DFT results

crystal  space group  case  theory  remark  result
BaCa2IrO5  Immm  193Ir Mössbauer spectrum  r²SCAN  -  Ir quadrupole splitting 2.10 mm/s; Ir-site Vzz 13.6 ×10²¹ V/m²; η of the EFG at Ir 0.13
LaHfIr2Zn  I-4m2  Mössbauer hyperfine parameters of 193Ir  r²SCAN  -  Ir quadrupole splitting -3.83 mm/s; Ir-site Vzz -23.8 ×10²¹ V/m²; η of the EFG at Ir 0.51
C9H6O3OsTe  P2_1/c  Mössbauer hyperfine parameters of 189Os  r2SCAN+rVV10  -  quadrupole coupling eQV_zz at the Os site -24.58 mm/s; Os-site Vzz -34.5 ×10²¹ V/m²; η of the EFG at Os 0.03
YAgO2  P63/mmc  electrons  r2SCAN + spin-orbit coupling  -  maximum S²σ/τ at 900 K 18 ×10¹⁰ W/(m K² s)
YAuZn2  Cmcm  Mössbauer hyperfine parameters of 197Au  r²SCAN  -  Au quadrupole splitting -1.62 mm/s; Au-site Vzz -13.5 ×10²¹ V/m²; η of the EFG at Au 0.91
La2CoIr  Amm2  -  r2SCAN + spin-orbit coupling  -  magnetocrystalline anisotropy K 0.052 MJ/m³; magnetic anisotropy energy (MAE) 0.032 meV per magnetic atom
MoO3  Pna2_1  point defect Nb_Mo  r2SCAN with HSE06 band edges  -  number of unpaired electrons per defect of charge +3 2
La13Zn2  P-1  -  r²SCAN  -  Zn-site Vzz -0.67 ×10²¹ V/m²; η of the EFG at Zn 0.94; Zn quadrupolar coupling constant CQ (absolute value) 1.97 MHz; highest nuclear quadrupole resonance frequency of zinc 0.526 MHz
Sc2FeIr9  P4/mmm  -  r²SCAN  -  η of the EFG at Sc 0.42
InGaAs2(001) contacted by Zr5Ge3  -  -  r²SCAN  -  specific interfacial energy 0.17 J/m²
BaCoTeO6  C2  -  r2SCAN+U  -  rms displacement of Te along the a axis at 298 K 0.061 Å; square root of the b-axis mean-square displacement of Te at 298 K 0.061 Å; rms displacement of Te along c at 298 K 0.075 Å; rms displacement of O along the a axis at 298 K 0.088 Å; square root of the b-axis mean-square displacement of O at 298 K 0.089 Å; rms displacement of O along c at 298 K 0.094 Å
LiPbSmCl6  P-31c  -  r2SCAN+rVV10  4f levels left out  calculated band gap including spin-orbit coupling 3.55 eV; calculated minimum direct band gap with spin-orbit coupling 3.60 eV